Computed values

Compound & Symmetry & Method & ε′(633 nm) & ε$_2$ at 633 nm \\
\hline
tetragonal Zn$_2$Au$_2$Sb & No. 139 & r2SCAN & -12 & 25 \\